First-principles data

According to r²SCAN+rVV10, trigonal F6Hg3O2Ru in P-3m1 has a magnetization M of 0.0 Bohr magnetons per atom.
At the r²SCAN+rVV10 level, cubic indium selenide (In3Se4) in P-43m shows a nearest-neighbour In–Se distance of 2.65 Å.
At the r²SCAN level, orthorhombic YCmS3 in Cmcm shows a conduction-band effective mass along a of 0.43 m_e, an effective electron mass in the b direction of 0.78 m_e and an effective mass of electrons along the crystallographic c axis of 0.79 m_e.
At the r²SCAN level, rhombohedral Al in R-3m shows an unscreened free-carrier plasma energy ħω_p of 11.69 eV, a lowest bare plasma energy over all polarisations of 11.46 eV, a lowest plasmon energy ħω_pl of 16.03 eV, a plasmonic FOM (−Re ε/Im ε) at 633 nm of 3.2, a solar absorptance of an opaque sample of 8 % and a luminous transmittance of a 10 nm thick film of 8 %. In the lab, Al (Fm-3m) shows a plasma energy of 14.8 eV.
According to r²SCAN, orthorhombic C2SbZr4 in Cmcm has an E_f of -0.9 eV per atom.
According to r²SCAN, cubic silver rhodium fluoride (AgRhF6) in Fm-3m has an E_f of -1.5 eV per atom.
At the r²SCAN+rVV10 level, tetragonal Cl7Cs3P in P4/mbm shows a mn* parallel to the (001) plane of 6.8 m_e.
At the r²SCAN+rVV10 level, cubic Cl6Fr2S in Fm-3m shows an E_f of -1.3 eV per atom.
At the r²SCAN+rVV10 level, orthorhombic AlBa2SbTe5 in Pnma shows an average Ba Bader charge of 1.44 e, an average Al Bader charge of 1.98 e, an average Sb Bader charge of 0.60 e and an average Te Bader charge of -1.09 e.
According to r²SCAN, Sr3Au4Al4 in Immm has a worst-axis resistivity scaling figure of merit ρ0 × λ of 23.5 ×10⁻¹⁶ Ω m².
At the r²SCAN level, hexagonal Sc3Ni2PdSn3 intermetallic in P-62m shows a CIELAB lightness of 78, a CIELAB a* (+ red, − green) of -3, a CIELAB b* of 2 and a C* of 4.
According to r²SCAN, tetragonal ytterbium palladium gold silicide (YbPdAuSi2) in I-4m2 has a CIELAB lightness of 75, a CIELAB a* (+ red, − green) of 1, a CIELAB b* of 10 and a C* of 10.
According to r²SCAN, ZrCuAu2 in Pmmn has an average volume per atom of 17 Å3/atom.
According to HSE06, tetragonal lanthanum gold oxide (LaAuO) in P4/nmm has a computed minimum direct band gap of 0.89 eV, a computed band gap in the presence of spin-orbit coupling of 0.35 eV and a computed minimum direct band gap with spin-orbit coupling of 0.84 eV.
According to r²SCAN, tetragonal BaY2In3 intermetallic in P4/mmm has a 5p-projected electron count per In site in the occupied bands of 2.4 and an EF-referenced center of mass of the occupied In 5p partial DOS of -1.83 eV.
According to r²SCAN+rVV10, monoclinic F5HRu in C2/c has an avg. Bader vol. (Ru) of 10.7 Å^3, an avg. Bader vol. (H) of 0.8 Å^3 and an avg. Bader vol. (F) of 14.1 Å^3.
According to r²SCAN, K2Ca2WO6 in C2/m has an E_f of -2.6 eV per atom.
According to r²SCAN, BaCdP2O7 in P-1 has an E(VB) − E(VB−1) of 0.01 eV.
According to GW (G0W0@r²SCAN), monoclinic ordered CaZr0.5Ti0.5O3 in P21/c has a computed minimum direct band gap of 5.05 eV, a Z_VBM of 0.76, a QP renormalization factor Z_CBM of 0.76, a computed band gap in the presence of spin-orbit coupling of 5.03 eV and a computed minimum direct band gap with spin-orbit coupling of 5.03 eV.
At the r²SCAN level, monoclinic Ti2Ta8Ir intermetallic in C2/m shows an E_f of -0.1 eV per atom.
At the r²SCAN+rVV10 level, triclinic C10H10N4OS in P-1 shows a hole mass mh at 17 degrees from [1−10] of 1.6 m_e and an effective hole mass mh parallel to [110] of 2.9 m_e.
According to r²SCAN+U, triclinic francium cerium bromide (FrCe2Br8) in P-1 has a m(Ce) of 0.59 μB.
At the r²SCAN+U level, monoclinic B2BaMnO5 in P21/c shows a magnetization M of 0.0 Bohr magnetons per atom.
According to r²SCAN, orthorhombic Mn5Co3 intermetallic in Cmmm has a C11 of 299 GPa, a C12 of 106 GPa, a C13 of 43.4 GPa, a C22 of 214 GPa, a C23 of 99.8 GPa and a C33 of 298 GPa.